First-principles data

## Y2O3 (bixbyite), (111) surface, no adsorbates, reaction Y(SCH3)3* + 3 H* (on O) → Y vacancy holding 3 H + Y(SCH3)3(g) at a top Y atom (originally bonded to 5 O), simulation cell with a 1.94 nm² cross-section parallel to the surface
rev-vdW-DF2//r2SCAN+rVV10 results
remark: not checked against measurements; a state may be metastable
desorption energy of the etch product: 6.58 eV

## gas-phase protolysis Sc(Me-amd)3 + N2H4 → Sc(Me-amd)2(NH2NH) + HMe-amd, HMe-amd: N,N'-dimethylacetamidine, Me-amd: N,N'-dimethylacetamidinate
ωB97X-D3(BJ) results
activation entropy at 298 K and 1 bar (from separated reactants, singlet path): -193.1 J/(mol K)
zero-point contribution to the activation enthalpy (from separated reactants, singlet path): -4.1 kJ/mol

## pristine Rh(111) slab, band of the Mo-F stretch of F bonded to Mo (one mode per cell) at the reacting site after the step MoF6 → MoF5* + F*, cell covering 1.0 square nanometres
r2SCAN+rVV10 results
remark: not checked against measurements; the product may have lower forms
infrared intensity (per cell, field normal to the surface): 66 km/mol

## the reaction C2* → 2 C* on Mo/Si-terminated tetragonal MoSi2(110)
r2SCAN+rVV10//rev-vdW-DF2 results
remark: not checked against measurements
reaction energy (each species adsorbed separately): -0.46 eV

## amorphous Ga2O3, Ga atom (with a share of the trapped electrons; neighbours O at 2.11, 2.17 and 2.18 Å; nearest metal Ga at 3.08 Å; 3.15 Å from the defect) at interstitial H (charge -1; as a hydroxyl; nearest metals Ga at 2.5 Å, Ga at 2.6 Å, Ga at 2.9 Å, Ga at 3.2 Å and Ga at 3.2 Å)
LAK ΔSCF on r2SCAN geometries results
remark: not checked against measurements; a learned potential made the glass; it may ionize in a larger cell; metals trap two of the electrons; without the cell's charged background, about 0.2 eV higher per unit of positive charge
core-level Ga 2p binding-energy shift (relative to its element's mean in the defect-free film): -1.67 eV

## bare Al(111), ordered monolayer of the thiol C18H38S (R-SH → RS* + ½ H2, R = octadecyl), 3.63 molecules per nm², 1 per cell
optB88-vdW on rev-vdW-DF2 geometries results
remark: this kind of calculation missed its lab check; such changes were mostly too negative; noisy by about 0.05 eV; a thicker slab binds a little more weakly
change in work function on coating: -0.82 eV

## pristine copper (111) substrate, surface Cu atom (bonded to 9 Cu, and to N of the adsorbate; 0.3 Å above the adsorbate-free surface's top heavy atom) beside intact adsorbed trimethyl(pyrrolidino)silane, surface coverage 0.67 nm⁻²
PBEsol ΔSCF on r2SCAN+rVV10 geometries results
remark: its lab check passed, but had no case like this
core-level Cu 2p3/2 binding energy (from the Fermi level, calibrated to one measured line): 932.34 eV
core-level Cu 2p3/2 binding-energy shift (relative to the substrate's own line): -0.47 eV

## SiBrI3 adsorbed on Si-terminated C49-TiSi2(021) (axes a < c < b)
RPBE//rev-vdW-DF2 results
remark: the same calculation in rev-vdW-DF2 missed its lab check; some starts fell apart, so it may be short-lived
adsorption energy (negative if bound): 0.29 eV
formation energy (against HBr(g), SiH4(g), HI(g) and H2(g)): -2.11 eV